Calculated properties

Q: What does r2SCAN meta-GGA give for an O atom (bonded to 1 Ga and 3 Zn; to 1 Ga and 2 Zn without the defect; 3.22 Å from the defect) at an O vacancy (charge 0; the missing O was bonded to 1 In, 2 Ga and 1 Zn; nearest metals Zn at 1.7 Å, Ga at 1.8 Å, Ga at 1.9 Å, In at 2.5 Å and Zn at 3.7 Å) in low-density non-crystalline InGaZnO4 (mass density 5.24 g/cm³) (remark: such values missed their lab check; a learned potential made the glass; the sign means little, as η is near 1)?
A: The ¹⁷O quadrupolar coupling constant C_Q is 1.51 MHz and the asymmetry parameter η of the electric field gradient tensor is 0.96.

Task: estimate the HSE06 (partly with r2SCAN force constants) + T-matrix and Boltzmann transport result for Rh on a lattice site in germanium-I (charge -1, no free-carrier scattering) (remark: the same calculation in r2SCAN missed its lab check on dopants that give free carriers; rough, as its electronic state depends on the k-points; rough, as an atom is too loosely held to be harmonic; the force constants are rough).
Answer: number density of defects degrading the 300 K lattice thermal conductivity by 10% 6.2e+17 cm^-3 and number density of defects degrading the 300 K lattice thermal conductivity by 50% 3e+19 cm^-3

Task: estimate the optB88-vdW//rev-vdW-DF2 result for the reaction 8/3 MoSi2(s) + Mo(CO)6(g) → 3 SiO2(s) + 11/3 MoC(s) + 7/3 SiC(s) (remark: this method missed its lab check, putting depositions too far uphill).
Answer: reaction energy without zero-point or thermal corrections -17.06 eV, free energy change of the reaction at 200 °C, 1 bar of each gas -15.00 eV, free energy change of the reaction at 300 °C, 1 bar of each gas -14.56 eV and free energy change of the reaction at 400 °C, 1 bar of each gas -14.13 eV

Task: estimate the optB88-vdW//rev-vdW-DF2 result for SiHN(CH3)2(ads) → SiN(CH3)2(ads) + H(ads) on TiSi(210) (Si termination, b < c < a setting) (remark: the same calculation in rev-vdW-DF2 missed its lab check).
Answer: activation energy from the adsorbed reactant 0.56 eV

Q: What does HSE06 (partly with r2SCAN force constants) + T-matrix and Boltzmann transport give for the F interstitial in diamond cubic silicon in Fd-3m (charge -1, no free-carrier scattering) (remark: the same calculation in r2SCAN missed its lab check on dopants that give free carriers)?
A: The number density of defects degrading the 300 K lattice thermal conductivity by 10% is 1e+19 cm^-3 and the number density of defects degrading the 300 K lattice thermal conductivity by 50% is 2.8e+20 cm^-3.

Task: estimate the ωB97M(2)//PBE0-D3(BJ) result for the gas-phase reaction AsH2(OiPr) → AsH2 + OiPr (remark: not checked against measurements).
Answer: bond dissociation enthalpy (BDE) at 298 K 288.6 kJ/mol

Q: What does r2SCAN + SOC give for Cu3Au-type Cu3Pt (remark: not checked against measurements)?
A: The ρ₀λ product (constant mean free path approximation) is 8.89 ×10⁻¹⁶ Ω m².

Task: estimate the r2SCAN+rVV10 result for the etch reaction Cu(s) + 2 HCOOH(g) → Cu(HCOO)2(g) + H2(g) of solid Cu in Fm-3m.
Answer: overall ΔE per removed atom 1.66 eV

Q: What does HSE06 on r2SCAN geometries give for an O atom (bonded to 2 Ga and 1 Zn; to 1 In and 2 Ga without the defect; 3.18 Å from the defect) at an O vacancy holding one H (charge -1; as H on metal; the missing O was bonded to 2 In and 2 Zn; nearest metals In at 2.2 Å, In at 2.2 Å, Zn at 2.5 Å, Zn at 2.9 Å and Zn at 3.0 Å) in amorphous phase of In-Ga-Zn-O with 2:1:2 cation stoichiometry (remark: such values missed their lab check; a learned potential made the glass; it may ionize in a larger cell; metals trap two of the electrons, and in HSE06 such forms are almost never as stable as charge +1; includes a lasting rearrangement of the glass)?
A: The ¹⁷O quadrupolar coupling constant C_Q is 4.40 MHz.

Q: What does r2SCAN-D4//ωB97X-D3(BJ) give for gaseous Mo(CO)5(PH3) (name: pentacarbonyl(phosphine)molybdenum) (remark: not checked against measurements; the ion is at best metastable)?
A: The electron affinity (adiabatic) is 0.81 eV and the vertical electron detachment energy of the anion is 0.83 eV.

Q: What does r2SCAN+rVV10 give for the etch step *AlCl + HCl(g) → *AlCl-Cl + H (on 1 N) (HCl splitting its H-Cl bond; once the site has reacted with 1 HCl) on bare (10-10) surface of AlN (0.93 nm² cell) (remark: not checked against measurements; a barrierless path may exist; a higher saddle may lie on the way; the saddle covers only a later part of the step)?
A: The reaction barrier relative to the initial structure of the pathway is 0.34 eV and the transition-state energy relative to the separated reactants is -2.89 eV.

Q: What does r2SCAN+rVV10 give for the reaction Al* + 3 F* + 3 HBr(g) → AlBr3(g) + 3 HF(g) at the added Al atom (originally bonded to 5 F) on α-AlF3(01-12) with one extra AlF3 formula unit (1.92 nm² cell) (remark: this method missed its lab check on which materials etch)?
A: The overall ΔE per removed atom is 4.18 eV.

Q: What does transition-state theory on rev-vdW-DF2//r2SCAN+rVV10 give for the reaction MoCl5 → MoCl4* + Cl* at a full inhibitor layer of acetic acid (bound by AcOH → C2H3O2* + ½ H2; 5.6 per nm²) on bare TiN(100) surface (1.78 nm² cell, gas at 10 Pa) (remark: not checked against measurements; each molecule is taken to wait as the bound ion; from a constrained structure, not a true saddle; the adsorbed precursor is ionized, so this holds only at about one per cell; with estimated vibrations)?
A: The log10 of the rate constant from the adsorbed state in s⁻¹ at 400 °C is -7.9.

Task: estimate the ωB97M-V//ωB97X-D3(BJ) result for the reaction Ru(CO)4(NH3)(g) + e⁻ → Ru(CO)4⁻(g) + NH3⁺(g) + e⁻ (remark: not checked against measurements; far from the other functionals).
Answer: thermochemical threshold at 0 K 9.31 eV

Task: estimate the RPBE//rev-vdW-DF2 result for the CHC + O → C2 + OH reaction with all species adsorbed on Mo(111).
Answer: activation energy relative to the separately adsorbed reactants 0.80 eV

Q: What does HSE06 hybrid DFT give for Rh3Si2Y in P6/mmm (r2SCAN structure)?
A: The ballistic-limit conductance per cross-sectional area, current crossing the (0001) plane is 0.760 ×10¹⁵ S/m², the ballistic-limit conductance per cross-sectional area, current crossing the (10-10) plane is 0.239 ×10¹⁵ S/m², the ballistic-limit conductance per cross-sectional area, current crossing the (11-20) plane is 0.243 ×10¹⁵ S/m² and the ballistic-limit conductance per cross-sectional area, current crossing the (10-11) plane is 0.625 ×10¹⁵ S/m².